Computed values

Within PBE, zinc-blende SiGe (-2.4% biaxial strain in the (001) plane) is found to have an energy difference ΔE with respect to the unstrained lattice of 12.04 meV atom⁻¹ and a mean biaxial stress (tension positive) of -3.744 GPa.

Sc2InN3 (#139) (-1.2% uniaxial strain along [001]) was studied in PET-OMAD-S (machine-learned potential), where its energy difference ΔE with respect to the unstrained lattice equals 1.450 meV atom⁻¹ and its uniaxial normal stress (compression negative) equals -3.300 GPa.

B2NAs (#115) (-1% biaxial strain in the (001) plane) was studied in PET-OMat-S (machine-learned potential), where its energy difference ΔE with respect to the unstrained lattice equals 2.357 meV atom⁻¹ and its mean biaxial stress (tension positive) equals -3.599 GPa.

Within PET-OMat-S (machine-learned potential), LiI (#186) (+1.5% shear strain between [11-20] and [0001]) is found to have an energy difference ΔE with respect to the unstrained lattice of 0.108 meV atom⁻¹ and a shear stress τ of 0.073 GPa.

Within PBEsol, hcp Zn (#194) (+4.5% biaxial strain in the (11-20) plane) (remark: doubtful) is found to have an energy difference ΔE with respect to the unstrained lattice of 30.47 meV atom⁻¹.

Within LAK, AlB2N2P (#156) (+0.75% biaxial strain in the (0001) plane) is found to have an energy difference ΔE with respect to the unstrained lattice of 1.360 meV atom⁻¹ and a mean biaxial stress (tension positive) of 3.486 GPa.

GaBAs2 (#160) (+2.4% biaxial strain in the (0001) plane) was studied in PET-OMat-S (machine-learned potential), where its energy difference ΔE with respect to the unstrained lattice equals 10.75 meV atom⁻¹ and its mean biaxial stress (tension positive) equals 3.713 GPa.

Within PBE+D4, Bi2O2Se (I4/mmm) (+2.25% biaxial strain in the (001) plane) is found to have an energy difference ΔE with respect to the unstrained lattice of 11.25 meV atom⁻¹ and a mean biaxial stress (tension positive) of 4.131 GPa.